{"compound": "InCuS2", "space_group": "Pnma", "system": "(100) slab, 12.8 Å film", "method": "PBEsol+D3", "remark": "doubtful: it includes the strain energy of another functional's geometry", "surface energy [J/m²]": 0.75}
{"compound": "Sn4Ag2Au", "space_group": "C2/m", "system": "(001) slab, 16.6 Å film", "method": "GGA-PBEsol", "surface energy [J/m²]": 0.70}